Simulation summary

## NaCu2AsSe4 in I-42m
r2SCAN meta-GGA results
mass density: 4.77 g/cm³
energy above the convex hull of competing phases: 47 meV per atom
E_coh per atom: 3.11 eV atom⁻¹

## γ-Y2Si2O7
r2SCAN meta-GGA results
mass density: 4.05 g/cm³
energy above the convex hull of competing phases: -22 meV per atom
E_coh per atom: 6.91 eV atom⁻¹
experimental value: density 4.04 g/cm³ (γ, theoretical density)

## (102)-oriented CaCo2Zn2 surface in I4/mmm
r2SCAN meta-GGA results
surface formation energy: 0.87 J/m²

## HoIn in Pm-3m
r2SCAN meta-GGA results
mass density: 9.03 g/cm³
energy above the convex hull of competing phases: 12 meV per atom
D(E_F): 0.46 per eV per atom

## InGa2P3 in Imm2
DD-r²SCANH with spin-orbit coupling results
excess of the smallest direct bandgap over the fundamental bandgap at the DD-r2SCANH level: 0.04 eV

## tetragonal garnet CaGeO3
Boltzmann equation in r²SCAN results
off-diagonal share of the lattice thermal conductivity at 300 K from r2SCAN Boltzmann transport: 17.41 %
mean fractional phonon linewidth at T = 300 K from r²SCAN Boltzmann transport calculations: 1.42 %

## ZnAs2 in P21/c
strained cells' levels (r²SCAN, without spin-orbit coupling) results
CBM deformation potential E_def: 2.9 eV

## CsGaP2 in Cmme
HSE06 hybrid DFT results
calculated E_g^dir: 1.08 eV

## Zn4TeSe3 in P-43m
r²SCAN+rVV10 results
mass density: 5.46 g/cm³
energy above the convex hull of competing phases: 20 meV per atom
E_coh per atom: 2.90 eV atom⁻¹

## Gd2Po2O7 in Fd-3m
r2SCAN meta-GGA results
enthalpy of formation: -2.24 eV atom⁻¹

## KCaCu2Sb2 in P-3m1
r²SCAN+rVV10 results
enthalpy of formation: -0.54 eV atom⁻¹

## SiB2O5 in C2221
HSE06 hybrid DFT results
calculated E_g^dir: 7.61 eV

## LiGaAs4 in P21/c
r²SCAN+rVV10 results
magnetization M: 0.00 Bohr magnetons per atom

## LiY3C in Pm-3m
r2SCAN meta-GGA results
modulus of rigidity (G): 36 GPa
Young's modulus E: 91 GPa

## BeZn8As6 in Cmm2
HSE06 hybrid DFT results
calculated bandgap energy: 0.59 eV

## Y5Zn2Bi in I4/mcm
r2SCAN meta-GGA results
remark: the magnetic order is undecided
largest atomic magnetic moment: 0.05 Bohr magnetons
spontaneous magnetization: 0.02 T
absolute DOS spin polarization at E_F: 36 %
energy change from FM to the most stable non-FM ordering: 0.0 meV per magnetic atom

## Al2CS in I-42d
Meep, on r²SCAN with the gap of HSE06 results
flat-lens zone efficiency η under 532 nm illumination: 62 %

## (100)-oriented Ti3Cu surface in Pm-3n
DFT (PBEsol) results
surface formation energy: 2.29 J/m²

## WOsB4 in P-6m2
time-dependent LDA results
energy of the dominant peak in the electron energy-loss spectrum from time-dependent DFT: 27.1 eV

## Ga8Bi3Sb5 in P-4
r²SCAN+rVV10 results
incompressibility: 51 GPa

## Li2V2SeS3 in Pmc21
r²SCAN+rVV10 with independent particles and HSE06's gap, where absorption reaches 1 per μm results
remark: by direct transitions alone, 0.03 eV above the indirect gap
photon energy at which the absorption coefficient reaches 1 μm⁻¹: 1.44 eV

## La2Pd2O5 in P42/m
a photodiode's simulation (drift-diffusion, with HSE06's gap and AMSET on r²SCAN's bands) results
photodetector bandwidth: 0.70 GHz
efficiency-bandwidth product: 0.70 GHz
photodiode saturation current density: 81.8 A/cm²
QE at 248 nm: 100 %

## CoGa in P-31m
r²SCAN+DMFT at 600 K with a fixed double counting results
relative change in resistivity for a tenfold reduction in the assumed scattering rate: 36 %
paramagnetic DMFT electronic thermal conductivity at 600 K: 14.9 W m⁻¹ K⁻¹

## NaAgI2 in P4/mmm
DD-r²SCANH with spin-orbit coupling results
calculated bandgap energy: 2.48 eV

## Ba2SrTe3 in Immm
an optimally tuned hybrid (PBE-based) results
tuned short-range Hartree–Fock exchange fraction: 41.8 %
second central moment of the Wannier function used in the tuning procedure: 3.31 Å²

## MoSi2 in Pnma
HSE06 hybrid DFT results
calculated bandgap energy: 0.00 eV

## Zn4Si8O17(BO3)2 in C2
r2SCAN meta-GGA results
magnetization M: 0.00 Bohr magnetons per atom

## RhVO4 in P21212
r²SCAN+U results
spontaneous magnetization: 0.00 T

## BaY3(O2)F9 in P-6m2
r²SCAN+rVV10 results
atomic volume: 15.6 Å^3/atom

## Tl4BaS7 in Pmn21
HSE06 hybrid DFT results
calculated E_g^dir: 1.63 eV
calculated E_g^SOC: 1.62 eV

## BaKrF8 in P422
r²SCAN+rVV10 results
atomic volume: 14.0 Å^3/atom

## YCuS2 in P3m1
HISS results
calculated HISS band gap: 2.80 eV
offset of the lowest direct gap above the band gap calculated with HISS: 0.75 eV